Calculated properties

| formula | space group | method | remark | energy relative to the composition-weighted average of CuZr and CuZn in their Pm-3m forms [meV/atom] |
|---|---|---|---|---|
| Cu3Zr2Zn | P-3m1 | DFT (LDA) | doubtful: it includes the strain energy of another functional's geometry | -57.34 |